Calculated properties

dried a-SiO<sub>2</sub> slab with a free OH coverage of 1.4 nm⁻² and strained Si exposed at the surface, S atom (bonded to 3 O and C) of intact adsorbed MeSO3H, adsorption density 0.69 nm⁻² | HSE06 ΔSCF on r²SCAN+rVV10 geometries (remark: its lab check passed, but had no case like this; one small patch, and a learned potential made the glass; the surface is metastable, as it has a lower form; at best metastable, as a reacted form is lower) | S 2p3/2 core-electron binding energy (CEBE) from the adsorbate-free substrate's vacuum level on a scale anchored to one measured line 175.99 eV
hydroxylated monoclinic HfO<sub>2</sub>(-111) surface (2.3 terminal OH/nm², 2.3 bridging OH/nm²), S atom (bonded to 3 O and C) of intact adsorbed MeSO3H, adsorption density 0.76 nm⁻² | PBEsol ΔSCF on r²SCAN+rVV10 geometries (remark: its lab check passed, but had no case like this; at best metastable, as a reacted form is lower) | S 2p3/2 core-electron binding energy (CEBE) from the adsorbate-free substrate's vacuum level on a scale anchored to one measured line 174.69 eV
bare Co(0001) slab, S atom (in CH3S; bonded to C, and to 3 Co of the surface) of reacted MeSH (split into CH3S (on Co) and H (on Co)), adsorption density 1.19 nm⁻² | PBEsol ΔSCF on r²SCAN+rVV10 geometries (remark: its lab check passed, but had no case like this; other products may be lower) | binding energy of the S 2p3/2 photoemission line (zero at the Fermi level, calibrated using one measured line) 162.42 eV
bare Mo(110), S atom (in C4H9S; bonded to C, and to 3 Mo of the surface) of reacted BuSH (split into C4H9S (on Mo) and H (on Mo)), coverage 0.89 per nm² | PBEsol ΔSCF on r²SCAN+rVV10 geometries (remark: its lab check passed, but had no case like this; other products may be lower) | binding energy of the S 2p3/2 photoemission line (zero at the Fermi level, calibrated using one measured line) 162.82 eV